Computed values

Calculations on CaLa3Mg [C2/m] with DFT-r2SCAN yield an elastic stiffness constant C11 of 35.3 GPa, an elastic stiffness constant C12 of 18.2 GPa, an elastic stiffness constant C13 of 15.7 GPa, an elastic stiffness constant C22 of 36.8 GPa, an elastic stiffness constant C23 of 16.2 GPa and an elastic stiffness constant C33 of 32.3 GPa.

Calculations on LaPdSn3 [I4mm] with DFT-r2SCAN yield a theoretical Eg of 0.00 eV.

With DFT-r2SCAN, we obtain for Sr4MgIn [P4/mmm] an elastic stiffness constant C11 of 34.1 GPa, an elastic stiffness constant C12 of 9.6 GPa, an elastic stiffness constant C13 of 13.1 GPa, an elastic stiffness constant C33 of 26.1 GPa, an elastic stiffness constant C44 of 15.4 GPa and an elastic stiffness constant C66 of 15.8 GPa.

With r2SCAN+rVV10, we obtain for Ni2VTeSe2 [P21/m] a 3d orbital population per Ni atom (occupied states) of 8.8, an occupied Ni 3d band center relative to the Fermi level of -2.03 eV, a 3d orbital population per V atom (occupied states) of 3.9, an occupied V 3d band center relative to the Fermi level of -2.12 eV, a 5s orbital population per Te atom (occupied states) of 1.8 and an occupied Te 5s band center relative to the Fermi level of -11.66 eV.

With r2SCAN+rVV10, we obtain for K2HgBr2Cl2 [Pbam] a conduction-band effective mass of 0.51 m₀.

Calculations on CaCu9Al4 [I4/mcm] with DFT-r2SCAN yield an average Bader volume of Ca of 14.2 Å³, an average Bader volume of Cu of 16.4 Å³ and an average Bader volume of Al of 9.0 Å³.

With DFT-r2SCAN, we obtain for SrPd2As2 [P4/mmm] a bare Drude plasma energy of 4.48 eV, a minimum unscreened plasma energy over polarizations of 4.15 eV, a lowest plasmon excitation energy of 13.44 eV, a percentage of solar radiation absorbed by an opaque slab of 46 %, a visible light transmittance of a 10 nm film of 34 % and a hyperbolic window width of 0.00 eV.

With DFT-r2SCAN, we obtain for Ru4Al3B2 [P4/mmm] a 4d orbital population per Ru atom (occupied states) of 7.4, an occupied Ru 4d band center relative to the Fermi level of -3.01 eV, a 3p orbital population per Al atom (occupied states) of 1.9, an occupied Al 3p band center relative to the Fermi level of -4.54 eV, a 2p orbital population per B atom (occupied states) of 2.4 and an occupied B 2p band center relative to the Fermi level of -4.80 eV.

With DFT-r2SCAN, we obtain for BaSr2LaIn4 [R-3m] a 5p orbital population per Ba atom (occupied states) of 5.9, an occupied Ba 5p band center relative to the Fermi level of -13.95 eV, a 5d orbital population per La atom (occupied states) of 2.2, an occupied La 5d band center relative to the Fermi level of -1.90 eV, a 4f orbital population per La atom (occupied states) of 0.1 and an occupied La 4f band center relative to the Fermi level of -0.78 eV.

With DFT-r2SCAN, we obtain for Ag2Co2US6 [C2/m] a first-neighbor distance r(Co–S) of 2.30 angstrom, a first-neighbor distance r(U–S) of 2.64 angstrom and a first-neighbor distance r(Ag–S) of 2.67 angstrom.

Calculations on BiSiF7 [P21] with DFT-r2SCAN yield a first-neighbor distance r(Si–F) of 1.67 angstrom and a first-neighbor distance r(Bi–F) of 2.23 angstrom.

With DFT-r2SCAN, we obtain for Ti3TaAl2 [P-3m1] a 3d orbital population per Ti atom (occupied states) of 2.9, an occupied Ti 3d band center relative to the Fermi level of -1.30 eV, a 5d orbital population per Ta atom (occupied states) of 4.1, an occupied Ta 5d band center relative to the Fermi level of -1.55 eV, a 3p orbital population per Al atom (occupied states) of 2.5 and an occupied Al 3p band center relative to the Fermi level of -2.30 eV.